First-principles data

Within DFT-r2SCAN, an In atom (bonded to 5 O; 3.94 Å from the defect) at interstitial H (charge -1; as H on metal; nearest metals Zn at 1.5 Å, Ga at 2.5 Å, Ga at 2.7 Å, In at 2.9 Å and Ga at 3.0 Å) in InGaZnO$_{4}$ (amorphous, quench rate = 3 K/ps) (remark: not checked against measurements; a learned potential made the glass; usually not the lowest form at this charge; includes a lasting rearrangement of the glass; without the cell's charged background, about 0.2 eV higher per unit of positive charge; with the core hole its sign may differ) is found to have an initial-state In 1s binding-energy shift (relative to its element's mean in the defect-free film) of 0.33 eV and an initial-state In 1s binding-energy shift (relative to the same atom without the defect) of -0.13 eV.